{"formula": "URbOS2", "sg": "P21/m, #11", "xc": "r2SCAN+rVV10 shifted to the HSE06 gap", "onset of direct absorption at 1 per μm [eV]": 3.12, "calculated onset above band gap [eV]": 0.11, "onset of direct absorption at 10 per μm [eV]": 4.47, "direct absorption at 589 nm [per μm]": 0.00, "efficiency of an ideal solar cell 0.5 μm thick by direct absorption [%]": 1.6}
{"formula": "NdCs3Sb2O6", "sg": "P-3m1, #164", "xc": "r2SCAN shifted to the HSE06 gap", "remark": "4f levels left out", "onset of direct absorption at 1 per μm [eV]": 3.95, "calculated onset above band gap [eV]": 0.01, "onset of direct absorption at 10 per μm [eV]": 4.29, "direct absorption at 589 nm [per μm]": 0.00, "efficiency of an ideal solar cell 0.5 μm thick by direct absorption [%]": 0.0}
{"formula": "NbGd3O4S3", "sg": "Pna21, #33", "xc": "r2SCAN shifted to the HSE06 gap", "onset of direct absorption at 1 per μm [eV]": 3.54, "calculated onset above band gap [eV]": 0.13, "onset of direct absorption at 10 per μm [eV]": 3.65, "direct absorption at 589 nm [per μm]": 0.00, "efficiency of an ideal solar cell 0.5 μm thick by direct absorption [%]": 1.2}
{"formula": "CoSr2O2Cl2", "sg": "I4/mmm, #139", "xc": "r2SCAN+U shifted to the HSE06 gap", "onset of direct absorption at 1 per μm [eV]": 4.22, "calculated onset above band gap [eV]": 0.14, "onset of direct absorption at 10 per μm [eV]": 5.12, "direct absorption at 589 nm [per μm]": 0.00, "efficiency of an ideal solar cell 0.5 μm thick by direct absorption [%]": 0.0}
{"formula": "Li4P4O8N4H4·4H2O", "sg": "P-1, #2", "xc": "r2SCAN shifted to the HSE06 gap", "onset of direct absorption at 1 per μm [eV]": 8.02, "calculated onset above band gap [eV]": 1.70, "onset of direct absorption at 10 per μm [eV]": 8.56, "direct absorption at 589 nm [per μm]": 0.00, "efficiency of an ideal solar cell 0.5 μm thick by direct absorption [%]": 0.0}
{"formula": "InYNa2Br6", "sg": "R3, #146", "xc": "r2SCAN+rVV10 shifted to the HSE06 gap", "onset of direct absorption at 1 per μm [eV]": 4.16, "calculated onset above band gap [eV]": 0.09, "onset of direct absorption at 10 per μm [eV]": 4.17, "direct absorption at 589 nm [per μm]": 0.00, "efficiency of an ideal solar cell 0.5 μm thick by direct absorption [%]": 0.0}
{"formula": "WP3O9", "sg": "Cc, #9", "xc": "r2SCAN+U shifted to the HSE06 gap", "onset of direct absorption at 1 per μm [eV]": 4.84, "calculated onset above band gap [eV]": 1.27, "onset of direct absorption at 10 per μm [eV]": 7.24, "direct absorption at 589 nm [per μm]": 0.00, "efficiency of an ideal solar cell 0.5 μm thick by direct absorption [%]": 0.0}
{"formula": "NASICON-type PbTi4P6O24", "xc": "r2SCAN shifted to the HSE06 gap", "onset of direct absorption at 1 per μm [eV]": 4.56, "calculated onset above band gap [eV]": 0.01, "onset of direct absorption at 10 per μm [eV]": 4.61, "direct absorption at 589 nm [per μm]": 0.00, "efficiency of an ideal solar cell 0.5 μm thick by direct absorption [%]": 0.0}